First-principles data

* Ta3Co4Ge2Si2 (space group Immm): DFT-PBEsol lowest q = 0 optical phonon frequency ν_opt (minus sign if imaginary) 83.45 1/cm
* TiNbInC (space group P-3m1): MACE-MPA-0 (machine-learned potential) lowest q = 0 optical phonon frequency ν_opt (minus sign if imaginary) 65.76 1/cm
* Pb2Sn2SSe3 (space group P4mm): BEEF-vdW lowest q = 0 optical phonon frequency ν_opt (minus sign if imaginary) -39.97 1/cm
* HfSiO4 (space group F-43m), -1.2% uniaxial strain along [110]: DFT-r2SCAN lowest q = 0 optical phonon frequency ν_opt (minus sign if imaginary) 19.48 1/cm, average electronic part of the relative permittivity 2.156, zero-frequency electronic refractive index (directional average) 1.468 [observed: unstrained HfSiO4 (phase not stated): electronic permittivity 3.8]